First-principles data

r²SCAN run on Ca at the Σ5 (310)[001] symmetric tilt grain boundary in bcc Mo, substituting on the most compressed Mo site, one solute atom per 0.78 nm² (remark: this method missed its lab check) finished: E_seg vs. substitutional solute in bulk Mo (E_seg < 0: segregation favored) = 0.04 eV
PBEsol run on Au at the coincidence interface of Mo(001) with TiN(001), one solute atom per 0.79 nm², matched at 8:9 surface cells, rotated by 45°, TiN strained by -0.7% and -0.7% (remark: not checked against measurements; an idealized interface, with no sites tried inside the TiN) finished: lowest segregation energy, referenced to a substitutional site in bulk Mo (negative values favour segregation) = -2.59 eV
PBEsol run on silicon at the coincidence-lattice interface of molybdenum (110) with the nitrogen-terminated (0001) face of WC-type TaN, 1.05 nm² of interface per solute atom, surface cell ratio 15:14, relative rotation 0.4°, residual TaN strain 1.4% / -0.7% (remark: not checked against measurements; an idealized interface, with no sites tried inside the TaN) finished: lowest segregation energy, referenced to a substitutional site in bulk Mo (negative values favour segregation) = -0.26 eV
r²SCAN run on Mo(110)/BCC Ta(110) coincidence interface doped with Zn, substitution at the Mo site under greatest compression, one solute per 0.63 nm², 9:8 surface-cell ratio, relative rotation 19.5°, Ta under 1.1% and 1.1% strain (remark: not checked against measurements; an idealized interface, with no sites tried inside the Ta; an atom of the conductor has entered the other material) finished: E_seg vs. substitutional solute in bulk Mo (E_seg < 0: segregation favored) = 0.16 eV